According to PBEsol, PbBeSnTe3 in Imm2 has a DOS within ~0.2 eV of EF of 0.147 states/eV per atom.

According to r2SCAN+D3(BJ), Sr2H4SeS3 in Cm (-1% uniaxial strain along [001]) has a lowest optical phonon frequency at Γ (imaginary shown as negative) of 24.13 cm^-1.